Calculated properties

compound & symmetry & method & result \\
\hline
α-Mn₂V₂O₇ & - & r²SCAN+U & nearest neighbours (V–O) 1.65 Å; nearest neighbours (Mn–O) 2.01 Å \\
NaLiBa₂Br₆ & P2₁/c, no. 14 & r²SCAN+rVV10 & nearest neighbours (Li–Br) 2.61 Å; nearest neighbours (Na–Br) 2.81 Å; nearest neighbours (Ba–Br) 3.22 Å \\
WMoTeS₃ & P3m1, no. 156 & r²SCAN+rVV10 & nearest neighbours (Mo–S) 2.42 Å; nearest neighbours (W–S) 2.43 Å; nearest neighbours (Mo–Te) 2.68 Å \\
SiO2 & I-4 & r²SCAN & nearest neighbours (Si–O) 1.61 Å \\
La2Cd3Sn3 & Pmmm & r²SCAN & nearest neighbours (Cd–Cd) 3.25 Å; nearest neighbours (La–Sn) 3.27 Å; nearest neighbours (Cd–Sn) 3.31 Å \\
C14H21NO4 & P-1 & r²SCAN+rVV10 & nearest neighbours (C–H) 1.08 Å; nearest neighbours (O–N) 1.28 Å; nearest neighbours (C–O) 1.35 Å; nearest neighbours (C–C) 1.39 Å \\
CoRh5Zn4 & P4/mmm & r²SCAN & nearest neighbours (Co–Rh) 2.55 Å; nearest neighbours (Rh–Zn) 2.57 Å \\
Ba₃NiO₅ & I4/mcm, no. 140 & r²SCAN+U & nearest neighbours (Ni–O) 1.82 Å; nearest neighbours (Ba–O) 2.62 Å \\
Ba2SnIr3O12 & C2 & r²SCAN & nearest neighbours (Ir–O) 1.88 Å; nearest neighbours (Sn–O) 2.04 Å; nearest neighbours (Ba–O) 2.69 Å \\
Tl₂ZnGeTe₄ & I4̄2m, no. 121 & r²SCAN+rVV10 & nearest neighbours (Ge–Te) 2.61 Å; nearest neighbours (Zn–Te) 2.68 Å; nearest neighbours (Tl–Tl) 3.41 Å \\
NaTi2(AsO4)3 & R-3c & r²SCAN & nearest neighbours (As–O) 1.67 Å; nearest neighbours (Ti–O) 1.90 Å; nearest neighbours (Na–O) 2.41 Å \\
KTP-type KVO(PO₄) & - & r²SCAN+U & nearest neighbours (P–O) 1.53 Å; nearest neighbours (V–O) 1.67 Å; nearest neighbours (K–O) 2.69 Å \\